Formula  Case  Theory  Remark  Distance from the attacked Se to the leaving Se [Å]  Distance from the attacked Se to the molecule's Cl [Å]  Distance from the molecule's Cl to the transferred H [Å]  Distance from the leaving Se to the transferred H [Å]
amorphous GeSe2  reaction Se-Se + HCl → Se-Cl + H-Se of one molecule with one Se-Se bond, at one 2.4 Å bond picked for a low transition state, with the attacked Se bonded to 1 Ge and 1 Se, and the leaving Se to 1 Ge and 1 Se at an angle of 94° to the bond, at the transition state  r2SCAN+rVV10  a learned potential made the glass; the highest of 2 saddles  3.71  2.77  3.75  1.48